SrMn3Br8 in R-3m, rhombohedral
functional: r2SCAN+U+rVV10
energy above the hull (EAH): 50 meV per atom
density ρ: 4.21 g/cm³